| Crystal | Case | Theory | Remark | Weight of the assigned motion in the band [%] |
|---|---|---|---|---|
| α-cristobalite SiO2(101) with a trimethylsiloxy grafting density of 2.4 nm⁻² and 2.4 OH groups per nm² | band of the rock of CH3 bonded to Si (the highest in wavenumber of 3 such; 3 modes per cell) at the reacting site after the step O-H* + SiMe3(NMe2) → O-SiMe3* + HNMe2, simulation cell of 1.6 nm² | r2SCAN+rVV10 | one of several forms of this termination; the product may have lower forms | 74 |